tetragonal PtNi3Si2 (space group P4mm) by mBEEF => density of electronic states g(E) within roughly 0.2 eV on either side of the Fermi level 0.198 states/eV per atom
Ti2S2SeTe (space group P3m1) by r²SCAN+D3(BJ) => density of electronic states g(E) within roughly 0.2 eV on either side of the Fermi level 0.370 states/eV per atom